When the (111) surface of BaSr7Ti4Tc4O24 (space group Pmmm) is calculated with r2SCAN, the surface energy is 1.57 J/m².
When Rh2RuTe6 (space group P-31m) is calculated with r2SCAN+rVV10, the density is 8.32 g/cm³, the energy above competing phases is 104 meV/atom, the cohesive energy is 4.06 eV/atom and the states at Fermi level is 0.41 per eV per atom.